With LDA, we obtain for Al4C2Ge [R3m] an E_form of 0.13 eV/atom.
With GFN1-xTB (tight binding), we obtain for the molybdenum vanadium sulfide Mo3VS8 [Imm2] (uniaxially strained by +1.5% along [001]) (remark: doubtful: it relaxed to a cell whose proportions differ from the given one's by over 8%) a density of states within about 0.4 eV of the Fermi energy of 0.469 states/eV per atom, an E_strain of 1.427 meV per atom and a uniaxial stress (tension positive) of 1.707 GPa.
With PBEsol, we obtain for an isolated sheet of In2SeS (biaxially strained in plane by -1.2%) (remark: without LO-TO splitting) a top zone-centre optical mode of 281 cm-1.
Calculations on InAlS3 [C2/m] with PBE yield a hole effective mass m_h* harmonically averaged over directions of 0.357 m_0.
Calculations on Ni2GeSi [Pmn21] with PBEsol yield a V/N of 12.5 Å³/atom.
In experiments on InSb (F-43m), the shear modulus is 23 GPa (isotropic average). In experiments on InSb (zincblende, F-43m), the Young's modulus is 61.9 GPa (isotropic polycrystal average). With r2SCAN, we obtain for wurtzite indium antimonide a G_Hill of 21.35 GPa, a VRH-averaged elastic modulus E of 54.63 GPa, an elastic constant C11 of 73.58 GPa, an elastic constant C12 of 30.12 GPa, an elastic constant C13 of 19.24 GPa and an elastic constant C33 of 86.77 GPa.
Calculations on ScIn2GaO6 [R3] with vdW-DF yield an E_form of -2.18 eV/atom.
Measurements on MgH2SeO5 (phase not stated) find a formation enthalpy of -1294.4 kJ/mol, or -1.4906 eV/atom (298 K). With SevenNet-l3i5 (machine-learned potential), we obtain for kieserite-type MgH2SeO5 an E_form of -1.31 eV/atom.